Computed values

1. CN on Rh(111) with 4.0 preadsorbed C atoms per nm², surface cell area 1.01 nm²: rev-vdW-DF2 (remark: the layer rearranges into a higher form than its reference, and a lower one may exist) shortest interfacial C–Rh bond, adsorbate C to surface Rh 1.94 angstrom, shortest interfacial N–Rh bond, adsorbate N to surface Rh 2.40 angstrom, C–N bond length in the adsorbate 1.21 angstrom